First-principles data

With DFT-PBEsol, we obtain for Na4PtAu [I422] a formation energy of -0.2 eV atom⁻¹.